* CaC2O2N2 (R3c), wavelength: 1064: crystal optics for second-harmonic generation (r²SCAN+rVV10's bands, shifted to HSE06's gap) walk-off of the best phase-matched direction at 1064 nm 7.1 degrees, birefringence at 1064 nm 0.275, shortest phase-matched harmonic 247 nm